Q: What does r²SCAN give for Al2GaGeLa2 (No. 187) (-0.5% isotropic strain within the (0001) plane)?
A: The lowest optical phonon at the zone centre (negative if imaginary) is 29.25 cm⁻¹.

Task: estimate the GGA-PBEsol result for Cu2NiSc3 (No. 65) (external pressure of 2 GPa).
Answer: lowest optical phonon at the zone centre (negative if imaginary) 47.19 cm⁻¹

Task: estimate the SevenNet-0 (machine-learned potential) result for F6LuZr (No. 225).
Answer: lowest optical phonon at the zone centre (negative if imaginary) 28.71 cm⁻¹

Task: estimate the PET-OMat-S (machine-learned potential) result for Mg2LaTaSe6 (R-3).
Answer: lowest optical phonon at the zone centre (negative if imaginary) -50.36 cm⁻¹

Task: estimate the PET-MAD-S 1.6 (machine-learned potential) result for InMgN2Ti4 (No. 187).
Answer: lowest optical phonon at the zone centre (negative if imaginary) 76.65 cm⁻¹

Task: estimate the EAM (force field) result for NiPt5Fe2 (I4/mmm) (-3.6% biaxial strain in the (001) plane, other dimensions held).
Answer: lowest optical phonon at the zone centre (negative if imaginary) 53.70 cm⁻¹

Q: What does GGA-PBEsol give for CPZr2 (No. 166)?
A: The lowest optical phonon at the zone centre (negative if imaginary) is 168.4 cm⁻¹.

Task: estimate the HSE result for HO2PbV (No. 123) (remark: not the ground state).
Answer: lowest optical phonon at the zone centre (negative if imaginary) -127.6 cm⁻¹

Task: estimate the MACE-MPA-0 (machine-learned potential) result for LaPRh (No. 109) (uniaxial strain ∥ [110]: -0.8%).
Answer: lowest optical phonon at the zone centre (negative if imaginary) 65.31 cm⁻¹

Q: What does PET-OMat-S (machine-learned potential) give for In5N6Sc (No. 157)?
A: The lowest optical phonon at the zone centre (negative if imaginary) is 94.65 cm⁻¹, the mean lattice thermal conductivity at 300 K is 47.04 W/(m K), the lattice thermal conductivity across the c axis at 300 K is 44.41 W/(m K), the lattice thermal conductivity along the c axis at 300 K is 52.30 W/(m K) and the mean lattice thermal conductivity at 300 K with a single isotope of each element is 47.31 W/(m K).

Task: estimate the MACE-MPA-0 (machine-learned potential) result for NaLa2CsTe4 (P2/m).
Answer: lowest optical phonon at the zone centre (negative if imaginary) 27.67 cm⁻¹

Task: estimate the r²SCAN result for Co2Ge2Y (No. 139) (+3% isotropic strain within the (001) plane).
Answer: lowest optical phonon at the zone centre (negative if imaginary) 135.8 cm⁻¹

Q: What does r²SCAN give for MoTi3 (No. 71)?
A: The lowest optical phonon at the zone centre (negative if imaginary) is 90.36 cm⁻¹.

Q: What does GGA-PBEsol give for AsCo4Ni4P3 (No. 107) (external pressure of 10 GPa)?
A: The lowest optical phonon at the zone centre (negative if imaginary) is 74.35 cm⁻¹.

Task: estimate the HSE result for Mg2Nb2O7 (C2/m).
Answer: lowest optical phonon at the zone centre (negative if imaginary) 32.71 cm⁻¹

Task: estimate the GGA-PBEsol result for Al3PtTaTi (No. 38).
Answer: lowest optical phonon at the zone centre (negative if imaginary) 83.30 cm⁻¹, electron-phonon coupling constant λ 0.287 and electrons' mean free path at 300 K 8.403 nm